Simulation summary

crystal & symmetry & theory & volumetric mass density [g/cm3] & formation energy ΔE_cp relative to the most competing phases [meV atom⁻¹] \\
\hline
ScAl3C2O2 & #166 & DFT (r2SCAN) & 3.48 & 80 \\